{"compound": "aqueous cleavage of the Si-Si bond of SiF-Si under the dimer of a nine-atom cage cut from Si(100) and capped with H (a cluster model of silicon) by HF", "system": "3 additional explicit water molecules, 1 M etchant, associative mechanism", "method": "ωB97M-V/C-PCM//B3LYP-D4", "remark": "this method missed its lab check", "Gibbs energy of the reactant complex relative to the separated reactants (25 °C) [kJ/mol]": 37.0, "Gibbs energy of the first transition state relative to the separated reactants (Si-F forms and H transfer, 25 °C) [kJ/mol]": 63.0, "Gibbs energy of the intermediate relative to the separated reactants (adduct, 25 °C) [kJ/mol]": 60.7, "Gibbs energy of the second transition state relative to the separated reactants (Si-Si breaks and H transfer, 25 °C) [kJ/mol]": 96.7, "Gibbs energy of the product complex relative to the separated reactants (25 °C) [kJ/mol]": -75.8}
{"compound": "aqueous cleavage of the Si-N bond of Si(OH)3-NH2 (a cluster model of silicon nitride) by NH2OH (by its O)", "system": "3 additional explicit water molecules, 1 M etchant, associative mechanism", "method": "ωB97M-V/C-PCM//B3LYP-D4", "remark": "this method missed its lab check", "Gibbs energy of the reactant complex relative to the separated reactants (25 °C) [kJ/mol]": 28.3, "Gibbs energy of the first transition state relative to the separated reactants (Si-O forms, 25 °C) [kJ/mol]": 60.4, "Gibbs energy of the first intermediate relative to the separated reactants (adduct, 25 °C) [kJ/mol]": 34.6, "Gibbs energy of the second intermediate relative to the separated reactants (adduct, 25 °C) [kJ/mol]": 4.6, "Gibbs energy of the third transition state relative to the separated reactants (Si-N breaks, 25 °C) [kJ/mol]": 16.9, "Gibbs energy of the product complex relative to the separated reactants (25 °C) [kJ/mol]": -22.5}
{"compound": "Ge–Si bond cleavage in Ge(SiH3)(OH)2-SiH3 (a cluster model of SiGe) by HCl in aqueous solution", "system": "reactants plus 3 explicit H2O, preformed etchant complex conc. 1 M, direct non-adduct route", "method": "LC-ωPBE-D3(BJ)/SMD//B3LYP-D4", "remark": "this method missed its lab check", "Gibbs energy of the reactant complex relative to the separated reactants (25 °C) [kJ/mol]": 8.1, "Gibbs energy of the first transition state relative to the separated reactants (Ge-Cl forms and Ge-Si breaks, 25 °C) [kJ/mol]": 154.5, "Gibbs energy of the intermediate relative to the separated reactants (with the bond broken and a new group on the center, 25 °C) [kJ/mol]": 150.5, "Gibbs energy of the product complex relative to the separated reactants (25 °C) [kJ/mol]": -23.8}
{"compound": "splitting of the SiF2-Si bond by H2O at a (100)-type edge atom of a water-solvated ten-atom silicon cage with dangling bonds saturated by hydrogen", "system": "+3 explicit H2O, pure H2O, associative", "method": "r2SCAN-D4/SMD//B3LYP-D4", "remark": "this method missed its lab check", "Gibbs energy of the reactant complex relative to the separated reactants (25 °C) [kJ/mol]": 27.0, "Gibbs energy of the first transition state relative to the separated reactants (Si-O forms and H transfer, 25 °C) [kJ/mol]": 38.2, "Gibbs energy of the first intermediate relative to the separated reactants (adduct, 25 °C) [kJ/mol]": 24.3, "Gibbs energy of the second transition state relative to the separated reactants (Si-Si breaks, 25 °C) [kJ/mol]": 53.3, "Gibbs energy of the second intermediate relative to the separated reactants (with the bond broken and a new group on the center, 25 °C) [kJ/mol]": 38.0, "Gibbs energy of the third transition state relative to the separated reactants (2 H transfers, 25 °C) [kJ/mol]": 36.1}
{"compound": "the aqueous cleavage of the Ti-N bond of Ti(OH)3-NHTi(OH)3 (a cluster model of the oxidised surface of a nitride of Ti) by water (helped by NH3)", "system": "3 further explicit waters, etchant at 1 mol/L, hydrolysis", "method": "PBE0-D3(BJ)/SMD//B3LYP-D4", "remark": "this method missed its lab check; includes the metal's uptake of water; the metal may hold too few waters; forms with a further bridge, which can be much lower, were left out", "Gibbs energy of the reactant complex relative to the separated reactants (25 °C) [kJ/mol]": -41.5, "Gibbs energy of the transition state relative to the separated reactants (Ti-N breaks, 25 °C) [kJ/mol]": -12.9, "Gibbs energy of the product complex relative to the separated reactants (25 °C) [kJ/mol]": -95.6}
{"compound": "water attack on cluster-modeled SiCN (Si(OH)3-N(CH3)2) with Si-N bond rupture in aqueous solution", "system": "+3 explicit H2O, pure H2O, associative", "method": "ωB97M-V/C-PCM//B3LYP-D4", "remark": "this method missed its lab check", "Gibbs energy of the reactant complex relative to the separated reactants (25 °C) [kJ/mol]": 5.0, "Gibbs energy of the first transition state relative to the separated reactants (Si-O forms and 2 H transfers, 25 °C) [kJ/mol]": 45.4, "Gibbs energy of the intermediate relative to the separated reactants (adduct, 25 °C) [kJ/mol]": -13.3, "Gibbs energy of the second transition state relative to the separated reactants (Si-N breaks and H transfer, 25 °C) [kJ/mol]": -3.5, "Gibbs energy of the product complex relative to the separated reactants (25 °C) [kJ/mol]": -45.0}
{"compound": "aqueous cleavage of the Si-N bond of SiF3-NHSiH3 (a cluster model of silicon nitride) by acetic acid", "system": "3 additional explicit water molecules, 1 M etchant, associative mechanism", "method": "LC-ωPBE-D3(BJ)/SMD//B3LYP-D4", "remark": "this method missed its lab check", "Gibbs energy of the reactant complex relative to the separated reactants (25 °C) [kJ/mol]": 23.6, "Gibbs energy of the first intermediate relative to the separated reactants (adduct, 25 °C) [kJ/mol]": 10.9, "Gibbs energy of the second intermediate relative to the separated reactants (adduct, 25 °C) [kJ/mol]": 14.8, "Gibbs energy of the third intermediate relative to the separated reactants (adduct, 25 °C) [kJ/mol]": -13.5, "Gibbs energy of the fourth transition state relative to the separated reactants (Si-O forms, 25 °C) [kJ/mol]": 10.0, "Gibbs energy of the fourth intermediate relative to the separated reactants (adduct, 25 °C) [kJ/mol]": -10.4}
{"compound": "reaction of the OH⁻ anion with Si(OH)3–OSi(OH)3 (model compound for SiO2) that cleaves the Si–O linkage in water", "system": "6 additional explicit water molecules, 1 M etchant, associative mechanism", "method": "r2SCAN-D4/SMD//B3LYP-D4", "remark": "this method missed its lab check", "Gibbs energy of the reactant complex relative to the separated reactants (25 °C) [kJ/mol]": -44.7, "Gibbs energy of the first transition state relative to the separated reactants (Si-O forms, 25 °C) [kJ/mol]": 18.4, "Gibbs energy of the first intermediate relative to the separated reactants (adduct, 25 °C) [kJ/mol]": 14.8, "Gibbs energy of the second intermediate relative to the separated reactants (adduct, 25 °C) [kJ/mol]": -9.1, "Gibbs energy of the third transition state relative to the separated reactants (Si-O breaks, 25 °C) [kJ/mol]": 7.0, "Gibbs energy of the product complex relative to the separated reactants (25 °C) [kJ/mol]": -34.6}